Computed values

Formula  Space group  Functional  Result
AgCuIn2Te2Se2  C2  r2SCAN  r2SCAN band gap without spin-orbit coupling 0.26 eV
ScMnPt2  I4/mmm  r2SCAN  real part of the dielectric function at 633 nm -4.5; absorptive part ε_2 of the complex permittivity for 633 nm light 18
HfCo2Zn  P4/mmm  r2SCAN  net magnetization 0.0 μ_B/atom
Co2IrPt3  Cmmm  r2SCAN  ρλ along the worst axis 11.4 ×10⁻¹⁶ Ω m²; current spin polarization 16 %
Zn4Ga4Al3  P-1  r2SCAN  ρλ along the worst axis 11.3 ×10⁻¹⁶ Ω m²
ordered Cs2.5Li0.5Bi  P6_3/mmc  r2SCAN+rVV10  shortest Li–Bi distance 2.68 angstrom; shortest Cs–Li distance 3.84 angstrom; shortest Cs–Bi distance 3.85 angstrom
YFePdGe2  I-4m2  r2SCAN + spin-orbit coupling  magneto-crystalline anisotropy energy density K_MCA -1.17 MJ/m³; magnetocrystalline anisotropy energy -0.64 meV per magnetic atom
TiZn6  R-3m  r2SCAN  average net Bader charge per Ti atom 1.27 e; average net Bader charge per Zn atom -0.21 e
AgMnPdO4  Imma  r2SCAN+U  energy above hull (E_hull) 63 meV atom⁻¹; ρ_calc 6.52 g cm⁻³
TlNpSbO6  Imma  r2SCAN  cell volume per atom 17 Å3/atom
Ba6Ag5Ge  Immm  r2SCAN  wavelength of the reflectance dip 610 nm; reflectance at the dip minimum 33 %
Y2Ni2Ge  C2/c  r2SCAN  C44 42.2 GPa; C55 46.4 GPa; C66 39.5 GPa; C15 -10.1 GPa; C25 5.8 GPa; C35 -12.6 GPa
Zn5Ga2Al  Pbam  r2SCAN  imaginary part of the dielectric constant due to interband transitions at 0.5 eV 116; imaginary part of the dielectric constant due to interband transitions at 0.75 eV 58; imaginary part of the dielectric constant due to interband transitions at 1 eV 29; imaginary part of the dielectric constant due to interband transitions at 1.25 eV 16; imaginary part of the dielectric constant due to interband transitions at 1.5 eV 13; imaginary part of the dielectric constant due to interband transitions at 2 eV 29
K2PbIn2O6  C2/m  r2SCAN  mean Bader basin volume V_Bader of K 19.3 Å3; mean Bader basin volume V_Bader of Pb 14.3 Å3; mean Bader basin volume V_Bader of In 12.2 Å3; mean Bader basin volume V_Bader of O 15.7 Å3
KTl2V3F12  R-3m  r2SCAN+U shifted to the HSE06 gap  ordinary refractive index at 589 nm 1.60; refractive index n_c at 589 nm 1.66
C12H14O3  P-1  r2SCAN+rVV10  calculated band gap 3.9 eV